Computed values

*HCOOH → *CHOH + *O on CH2CHCH2*-precovered Ir(111), 2.9 CH2CHCH2* nm⁻², 1.03 nm² cell by rev-vdW-DF2 => transition-state O–C bond length for the bond being broken 2.09 angstrom, magnitude of the imaginary vibrational wavenumber at the saddle point, slab kept rigid 297 cm⁻¹, Q_ads^TS (Bader, net) -0.66 e, ZPE correction to the forward barrier -0.02 eV